{"compound": "SnZrF₆", "space_group": "No. 13", "system": "recoil-free γ-ray resonance absorption by tin-119", "method": "r2SCAN+rVV10", "isomer shift at Sn nuclei (CaSnO₃ or SnO₂ standard) [mm/s]": 4.17, "nuclear quadrupole splitting of Sn [mm/s]": 0.98, "EFG V_zz (Sn) [×10²¹ V/m²]": -11.7, "EFG asymmetry parameter η at the Sn site": 0.27}
{"compound": "Mg3Cr3O8", "space_group": "R-3m", "method": "r2SCAN+U", "chromium site moment [Bohr magnetons]": 2.25}
{"compound": "Cd₃MgSe₄", "space_group": "No. 215", "method": "r2SCAN+rVV10", "average Bader charge of Mg [e]": 1.65, "average Bader charge of Cd [e]": 0.81, "average Bader charge of Se [e]": -1.02}
{"compound": "Ga₂AgTlCl₈", "space_group": "No. 148", "method": "r2SCAN+rVV10", "volume per atom [Å³ per atom]": 25.5}